r2SCAN+rVV10 run on hexagonal Ba₂Mn₂Bi₂O (P6₃/mmc) finished: site magnetic moment (max.) = 3.67 μ_B, magnetisation μ0M = 0.00 T, energy advantage of parallel spin alignment over the best alternative arrangement = -94 meV per magnetic atom